Calculated properties

## NaCr2O4 [Pnma]
DFT-r2SCAN results
formation enthalpy: -2.28 eV per atom

## Sr2Ni3CuP4 [P-4m2], NM calculation
DFT-r2SCAN results
formation enthalpy: -0.80 eV per atom